First-principles data

| Formula | Case | Theory | Remark | Harmonic vibrational wavenumber ν̃ [1/cm] | Harmonic wavenumber ν̃ of the deuterated analogue (D instead of H) [1/cm] |
|---|---|---|---|---|---|
| hydroxylated (101) face of α-cristobalite SiO2 with 4.9 OH nm⁻² present as single silanols | band of the torsion of OH bonded to Si (one mode per cell) at the reacting site after the step O-Ru(C5H5)* + H2O + H2O → O-Ru(OH)* + CpH + H2O (earlier: RuCp2 binds at O-H and loses Cp as CpH), 1.6 nm² supercell | r²SCAN+rVV10 | such values missed their lab check in r2SCAN+rVV10; the product may have lower forms | 827 | 594 |